Calculated properties

compound, space group, case, method, remark, result, experiment
LaMn7O12, Im-3, "Co substituting for Mn (4-fold site), 1 in 14", HSE03, "doubtful: the run may have ended in a false, metastable or unconverged electronic or spin state", total magnetic moment per cell 52 μ_B; maximum local spin moment 3.643 μ_B, -
Na2ZrF6, #162, "O_{i}[0], 27-atom cell", DFT (PBEsol), -, maximum host-atom displacement 1.067 angstrom, -
Ru4FeGa5, P4/mmm, "(110) surface, 8.4 Å film", DFT (PBEsol), -, work function φ 4.78 eV, -
BaSr2Si3O9, R3m, -, TASK, -, orientationally averaged effective hole mass (harmonic average) 1.649 mₑ, -
MnNi5Se8, I-4m2, "Cr substituting for Ni (6-fold site), 1 in 10", r2SCAN meta-GGA, doubtful, density of states within about 0.4 eV of the Fermi energy 0.470 states/eV per atom; spin polarisation in the vicinity of the Fermi level -41.46 %; total magnetic moment per cell 8.007 μ_B; maximum local spin moment 3.944 μ_B, -
ordered GaAs0.875Sb0.125, #6, "Zn_{Ga} (site 3 of 8), 1 in 16", r2SCAN meta-GGA, -, lattice parameter a 9.663 angstrom; unit cell dimension b 4.002 angstrom; unit cell dimension c 9.681 angstrom; mean distance between the dopant and its 4 nearest neighbours 2.442 angstrom; per-atom volume change ΔV/V0 -0.372 %, -
(010)-oriented Nb5Cr surface, #65, 20.0 Å film, DFT (PBEsol), "doubtful: the k-mesh, or the interpolation on it, may be too coarse", work function φ 4.60 eV, -
Ni6BSi2, P31m, "neutral Si vacancy, 27-atom cell, from the pure elements", MS-B86bl, doubtful: it includes the strain energy of another functional's geometry, formation energy E_f 3.12 eV, -
InAlPSb, #9, -, PBEsol+D3(BJ), -, orientationally averaged effective hole mass (harmonic average) 0.146 mₑ, -
Ge7C, #6, -, DFT-LDA, -, density of states within about 0.4 eV of the Fermi energy 0.115 states/eV per atom, -
Hf2Ir2CoNiAl2, #115, -, PET-OMat-S (machine-learned potential), -, Hill-averaged shear modulus GH 51.15 GPa; aggregate Young's modulus Y (VRH) 140.6 GPa; C11 273.8 GPa; C12 116.7 GPa; C13 168.6 GPa; C33 221.6 GPa, -
(100)-oriented SrZn3 surface, #12, 10.6 Å film, DFT (PBEsol), -, surface energy per unit area 0.77 J/m2, -
AgZrPO5, #15, "As_{P}, 1 in 4", r2SCAN meta-GGA, -, substitution energy 3.91 eV, -
CoAgAl2, #67, -, MACE-MPA-0 (machine-learned potential), -, formation energy from the elements -0.21 eV/atom, -
(110)-oriented Hf5MnFe4 surface, #123, 6.6 Å film, HSE06 hybrid DFT, doubtful: it includes the strain energy of another functional's geometry, surface energy per unit area 1.47 J/m2, -
Sc3Se, -, "(001) slab, about 8 Å thick, with In for the outermost Sc", HSE06 hybrid DFT, -, work function φ 3.85 eV, -
Sr2AuAg3Al4, #21, "In_{Al} (site 2 of 3), 1 in 12", mBEEF, doubtful: it includes the strain energy of another functional's geometry, substitution energy -0.14 eV, -
(010)-oriented PbSnS2 surface, #59, 5.8 Å film, r²SCAN-L, -, computed band gap 1.61 eV, bulk PbSnS2 (Pnma): optical gap = 1.05 eV
Hf5Mo5Ge6, #150, "V_{Mo}[0] (13-fold site), 32-atom cell", r2SCAN meta-GGA, -, mean outward NN displacement Δr around the defect -0.008 angstrom; maximum host-atom displacement 0.137 angstrom, -
BaPtTe, #194, "O_{i}[0], 24-atom cell, from the pure elements", r2SCAN meta-GGA, -, formation energy E_f -1.67 eV, -
Cu2CdSiSe4, Pmn21, "Sn substituting for Se (site 2 of 3), 1 in 16", r2SCAN meta-GGA, -, computed largest spacing between adjacent energy levels near the Fermi level 0.344 eV; computed ε(lowest unoccupied) − ε(highest occupied) 0.344 eV, -
Nb5Ir7, #25, "V_{Nb}[0] (site 1 of 3), 24-atom cell", DFT (PBEsol), -, density of states within about 0.4 eV of the Fermi energy 0.780 states/eV per atom, -
Ge2Si, I41/amd, "(101) surface, 3.9 Å film, hydrogen-capped", AM05, -, ionisation energy 4.79 eV, -
Al6PAs5, #21, "V_{As}[0] (site 3 of 3), 48-atom cell, from the pure elements", r2SCAN meta-GGA, -, formation energy E_f 4.52 eV, -